Computed values

We ran DFT (PBE) on tetragonal Cu2CaO2 in #141 (+0.8% uniaxial strain along [110]) (remark: doubtful) and found that its uniaxial stress, positive in tension is 0.456 GPa.
We ran DFT (PBE) on orthorhombic Ta2O5 in #65 (+1.5% uniaxial strain along [001]) and found that its uniaxial stress, positive in tension is 9.590 GPa.